DFT results

We ran hybrid DFT (HSE06) on hafnium-site niobium paired with hafnium-site zirconium in m-hafnium dioxide (charge -1, spin 1, about C1 symmetry, nucleus: Nb with 7 O at 2.11 to 2.28 Å, part of the defect and with the most spin) (remark: transition-metal guests' couplings missed their lab check; much of the isotropic part may be the PAW potential's error; the PAW potential put a test molecule's isotropic part far off; the orbital term is left out, and may be large) and found that its smallest-magnitude principal value of the ⁹³Nb hyperfine tensor is -204 MHz, its principal component of A(⁹³Nb) with the second-largest absolute value is -259 MHz, its ⁹³Nb principal hyperfine coupling constant of largest magnitude is -305 MHz and its core-polarisation contribution to A_iso(⁹³Nb) is -43.7 MHz.